compound & theory & zero-phonon line [eV] & Huang-Rhys factor S & Stark dipole along z [D] \\
\hline
3C-SiC:NV⁻ at an applied strain of (−0.3, −0.3, 0)% & PBE & 1.116 & 1.06 & 0.530 \\